We ran GGA-PBEsol on CaH$_4$Rb$_2$ [I4/mmm] and found that its average electron effective mass is 0.75 m_e.
When a neutral vacant S site (Va$_{S}$) in tavorite FLiNiO$_4$S (32-atom host supercell, chemical potentials taken from the elemental phases) is calculated with HSE, the defect formation energy is 10.0 eV.